DFT results

At the ωB97X-D3(BJ) level, gaseous MoO2H2⁻ (doublet, anion of: dihydridodioxomolybdenum) shows a Mo Hirshfeld charge of 0.43 e, a Hirshfeld net atomic charge on each oxygen of -0.51 e, a Hirshfeld net atomic charge on each hydrogen of -0.20 e, a Mo Hirshfeld spin population of 0.89, an integrated spin density on each O atom (Hirshfeld partitioning) of 0.03 and an integrated spin density on each H atom (Hirshfeld partitioning) of 0.03.
At the ωB97X-D3(BJ) level, gaseous Mo(N2)⁻ (sextet, anion of: (dinitrogen)molybdenum) shows a Mo Hirshfeld charge of -0.96 e, a Hirshfeld charge on the dinitrogen ligand of -0.04 e, a Mo Hirshfeld spin population of 5.00 and a Hirshfeld spin population on the dinitrogen ligand of 0.00.
According to ωB97X-D3(BJ), gaseous Mo(iPrCp)2⁺ (quartet, cation of: bis(isopropylcyclopentadienyl)molybdenum) has a Mo Hirshfeld charge of 0.59 e, a Hirshfeld charge on each isopropylcyclopentadienyl ligand of 0.21 e, a Mo Hirshfeld spin population of 2.57 and a Hirshfeld spin population on each isopropylcyclopentadienyl ligand of 0.21.
At the ωB97X-D3(BJ) level, gaseous MoO2F⁻ (singlet, anion of: fluorodioxomolybdenum) shows a Mo Hirshfeld charge of 0.39 e, a Hirshfeld net atomic charge on each oxygen of -0.51 e and a F Hirshfeld charge of -0.36 e.
According to ωB97X-D3(BJ), gaseous MoF3Cl⁺ (doublet, cation of: chlorotrifluoromolybdenum) has a Mo Hirshfeld charge of 1.20 e, a lowest net atomic charge on F from Hirshfeld population analysis of -0.11 e, a most positive Hirshfeld charge on a single F atom of -0.10 e, a Cl Hirshfeld charge of 0.11 e, a Mo Hirshfeld spin population of 0.76 and a lowest spin population on an individual fluorine atom from Hirshfeld analysis of 0.03.
According to ωB97X-D3(BJ), gaseous Mo(MeCp)(CO)2(NO)⁻ (doublet, anion of: dicarbonyl(methylcyclopentadienyl)(nitrosyl)molybdenum) has a Mo Hirshfeld charge of 0.32 e, a Hirshfeld charge q(MeCp) of -0.34 e, a Hirshfeld partial charge on each coordinated CO of -0.29 e, a Hirshfeld charge on the nitrosyl ligand of -0.39 e, a Mo Hirshfeld spin population of -0.05 and a sum of Hirshfeld atomic spin populations over the methylcyclopentadienyl (MeCp) ligand of 0.04.
At the ωB97X-D3(BJ) level, gaseous MoH2 (name: molybdenum dihydride) shows a Mo Hirshfeld charge of 0.34 e, a Hirshfeld net atomic charge on each hydrogen of -0.17 e, a Mo Hirshfeld spin population of 3.97 and an integrated spin density on each H atom (Hirshfeld partitioning) of 0.01.
According to ωB97X-D3(BJ), gaseous Mo(EtCp)2⁻ (doublet, anion of: bis(ethylcyclopentadienyl)molybdenum) has a Mo Hirshfeld charge of 0.31 e, a Hirshfeld charge on each ethylcyclopentadienyl ligand of -0.65 e, a Mo Hirshfeld spin population of 0.83 and a Hirshfeld spin population on each ethylcyclopentadienyl ligand of 0.09.
According to ωB97X-D3(BJ), gaseous MoCl(OMe)⁺ (quartet, cation of: chloro(methoxo)molybdenum) has a Mo Hirshfeld charge of 0.94 e, a Cl Hirshfeld charge of -0.05 e, a Hirshfeld partial charge on the methoxido ligand of 0.11 e, a Mo Hirshfeld spin population of 2.92, a Cl Hirshfeld spin population of 0.07 and an OCH3 group spin population (Hirshfeld) of 0.01.
At the ωB97X-D3(BJ) level, gaseous MoBr2⁻ (sextet, anion of: molybdenum dibromide) shows a Mo Hirshfeld charge of 0.00 e, a Hirshfeld net atomic charge on each bromine of -0.50 e, a Mo Hirshfeld spin population of 4.69 and an integrated spin density on each Br atom (Hirshfeld partitioning) of 0.15.
At the ωB97X-D3(BJ) level, gaseous MoO2S⁺ (doublet, cation of: dioxosulfidomolybdenum) shows a Mo Hirshfeld charge of 1.20 e, a Hirshfeld net atomic charge on each oxygen of -0.19 e, a S Hirshfeld charge of 0.18 e, a Mo Hirshfeld spin population of -0.05, an integrated spin density on each O atom (Hirshfeld partitioning) of 0.06 and a S Hirshfeld spin population of 0.94.
According to ωB97X-D3(BJ), gaseous MoCl2(CO)2⁺ (doublet, cation of: dicarbonyldichloromolybdenum) has a Mo Hirshfeld charge of 0.67 e, a Hirshfeld net atomic charge on each chlorine of -0.01 e, a Hirshfeld partial charge on each coordinated CO of 0.18 e, a Mo Hirshfeld spin population of 0.70, an integrated spin density on each Cl atom (Hirshfeld partitioning) of 0.11 and a Hirshfeld α − β electron population per carbonyl ligand of 0.04.
At the ωB97X-D3(BJ) level, gaseous MoCl2(CO)2 (name: dicarbonyldichloromolybdenum) shows a Mo Hirshfeld charge of 0.52 e, a Hirshfeld net atomic charge on each chlorine of -0.23 e, a Hirshfeld partial charge on each coordinated CO of -0.03 e, a Mo Hirshfeld spin population of 1.25, an integrated spin density on each Cl atom (Hirshfeld partitioning) of 0.17 and a Hirshfeld α − β electron population per carbonyl ligand of 0.20.
According to ωB97X-D3(BJ), gaseous Mo(CO)3(PH3) (name: tricarbonyl(phosphine)molybdenum) has a Mo Hirshfeld charge of 0.33 e, a least positive Hirshfeld partial charge among the CO ligands of -0.19 e, a Hirshfeld charge of the most positive CO ligand of -0.12 e and a Hirshfeld (stockholder) charge on the phosphane ligand of 0.16 e.
According to ωB97X-D3(BJ), gaseous Mo(NH2)3⁻ (triplet, anion of: triamidomolybdenum) has a Mo Hirshfeld charge of 0.04 e, a Hirshfeld charge per amido ligand of -0.35 e, a Mo Hirshfeld spin population of 1.89 and a Hirshfeld spin population on each NH2 ligand of 0.04.
According to ωB97X-D3(BJ), gaseous Mo(OAc)2⁻ (sextet, anion of: bis(acetato)molybdenum) (remark: a ground state's spin is unsure) has a Mo Hirshfeld charge of 0.18 e, a Hirshfeld charge on each acetato ligand of -0.59 e, a Mo Hirshfeld spin population of 4.66 and a Hirshfeld spin population on each acetato ligand of 0.17.